[DD-r2SCAN] wurtzite aluminum nitride, As_Al center, net spin 1 μB at charge +1 and 0 μB at charge 0 (remark: one charge is never the lowest (negative U)): ΔQ in the one-dimensional configuration coordinate diagram (+1/0) = 4.40 amu^½ Å, largest atom displacement on changing charge state, +1/0 = 0.84 angstrom
[DD-r2SCAN] alpha-aluminium oxide (space group R-3c, rhombohedral), Pt_i center, net spin 1 μB at charge -1 and 0 μB at charge -2, in a metastable form at charge -1 (remark: one charge is never the lowest (negative U)): ΔQ in the one-dimensional configuration coordinate diagram (-1/-2) = 5.82 amu^½ Å, largest atom displacement on changing charge state, -1/-2 = 0.76 angstrom
[HISS] wurtzite gallium(III) nitride (space group P63mc, hexagonal), Fe_Ga–Sn_Ga center, net spin 5 μB at charge +1 and 4 μB at charge 0, in a metastable form at charge 0: ΔQ in the one-dimensional configuration coordinate diagram (+1/0) = 0.95 amu^½ Å, largest atom displacement on changing charge state, +1/0 = 0.09 angstrom
[HISS] diamond cubic silicon, Sn_Si–N_i center, net spin 1 μB at charge 0 and 0 μB at charge -1, in a metastable form at charge 0: ΔQ in the one-dimensional configuration coordinate diagram (0/-1) = 2.47 amu^½ Å, largest atom displacement on changing charge state, 0/-1 = 0.33 angstrom
[DFT-HSE06] HfO2 (space group Pca21), W on Hf's site, net spin 0 μB at charge -4 and 1 μB at charge -5 (remark: one charge is never the lowest (negative U); an unsure charge correction): ΔQ in the one-dimensional configuration coordinate diagram (-4/-5) = 2.99 amu^½ Å, largest atom displacement on changing charge state, -4/-5 = 0.17 angstrom
[DFT-r2SCAN] monoclinic zirconium oxide (space group P21/c, monoclinic), Tc_Zr center, net spin 3 μB at charge 0 and 2 μB at charge -1: ΔQ in the one-dimensional configuration coordinate diagram (0/-1) = 1.20 amu^½ Å, largest atom displacement on changing charge state, 0/-1 = 0.13 angstrom
[DFT-r2SCAN] 4H-SiC (space group P63mc), Ge on Si's site next to a vacancy of C, on the hexagonal site of Si and the quasi-cubic site of C, net spin 1 μB at charge +1 and 0 μB at charge 0: ΔQ in the one-dimensional configuration coordinate diagram (+1/0) = 1.96 amu^½ Å, largest atom displacement on changing charge state, +1/0 = 0.16 angstrom
[DFT-r2SCAN] low quartz (silicon dioxide), S_O–Li_i center, net spin 0 μB at charge +1 and 1 μB at charge 0 (remark: one charge is never the lowest (negative U); the pair isn't bound at some charges): ΔQ in the one-dimensional configuration coordinate diagram (+1/0) = 7.79 amu^½ Å, largest atom displacement on changing charge state, +1/0 = 1.04 angstrom
[DFT-r2SCAN] rutile (titania), Au_Ti center, net spin 1 μB at charge -2 and 0 μB at charge -3, in a metastable form at charge -2 (remark: depends on the cell's size; a lower state was found): ΔQ in the one-dimensional configuration coordinate diagram (-2/-3) = 1.81 amu^½ Å, largest atom displacement on changing charge state, -2/-3 = 0.18 angstrom
[DFT-r2SCAN] bixbyite yttrium(III) oxide, Ti_Y center, on the Y site with 6 O neighbours at a mean 2.28 Å, net spin 1 μB at charge 0 and 2 μB at charge -1: ΔQ in the one-dimensional configuration coordinate diagram (0/-1) = 1.51 amu^½ Å, largest atom displacement on changing charge state, 0/-1 = 0.15 angstrom
[HISS] beta-silicon nitride (space group P63/m, hexagonal), C_Si center, net spin 1 μB at charge -3 and 0 μB at charge -4 (remark: one charge is never the lowest (negative U); it has rearranged away from the named sites; the same atoms are lower as another defect; an unsure charge correction): ΔQ in the one-dimensional configuration coordinate diagram (-3/-4) = 4.96 amu^½ Å, largest atom displacement on changing charge state, -3/-4 = 0.57 angstrom
[DFT-HSE06] zinc-blende gallium(III) arsenide, Au_Ga center, net spin 1 μB at charge -1 and 0 μB at charge -2: ΔQ in the one-dimensional configuration coordinate diagram (-1/-2) = 2.45 amu^½ Å, largest atom displacement on changing charge state, -1/-2 = 0.08 angstrom
[DFT-HSE06] vacant arsenic site near the boundary between the Al2O3 overlayer and indium-terminated InAs(001), 5.1 Å into the InAs from interface 1, the upper cation-terminated (001) face of InAs against Al2O3, at a site bonded to 4 In (remark: one site in one model; one charge is only metastable; the defect moves or rebonds away from this site; this method missed its lab check; includes rebonding): ΔQ = (Σ mi ΔR_i²)^½ between charge states -1 and -3 = 22.4 amu^½ Å
[DFT-r2SCAN] zinc-blende GaP (space group F-43m), Pt on Ga's site, net spin 1 μB at charge -2 and 0 μB at charge -3: ΔQ in the one-dimensional configuration coordinate diagram (-2/-3) = 2.30 amu^½ Å, largest atom displacement on changing charge state, -2/-3 = 0.10 angstrom
[DD-r2SCAN] MgO (space group Fm-3m), Co on Mg's site, net spin 2 μB at charge +1 and 3 μB at charge 0, in a metastable form at charge +1 (remark: a lower electronic state was found): ΔQ in the one-dimensional configuration coordinate diagram (+1/0) = 1.54 amu^½ Å, largest atom displacement on changing charge state, +1/0 = 0.17 angstrom
[DFT-r2SCAN] zircon-type ZrSiO4, H_i center, net spin 1 μB at charge 0 and 0 μB at charge -1, in a metastable form at charge 0 (remark: one charge is never the lowest (negative U)): ΔQ in the one-dimensional configuration coordinate diagram (0/-1) = 2.61 amu^½ Å, largest atom displacement on changing charge state, 0/-1 = 0.66 angstrom